Calculated properties

SevenNet-0 (machine-learned potential) predicts that AgCuIn4 (I422) has a V/N of 22.0 Å³ per atom.
PET-OMAD-S (machine-learned potential) gives the (110) surface of ScPdZnAl (F-43m) (4.5 Å film) a surface formation energy of 1.26 J/m2.
r2SCAN+D3(BJ) predicts that a sheet of Cd2AsPSe6 (R3) (4 layers) (remark: doubtful) has an electron affinity of 4.91 eV.
PBE+D3(BJ) predicts that a Ge<sub>As</sub> center in ordered InAs<sub>0.75</sub>P<sub>0.25</sub> (P-43m, #215) (1 out of 12) has a computed E<sub>LUMO</sub> − E<sub>HOMO</sub> of 0.000 eV.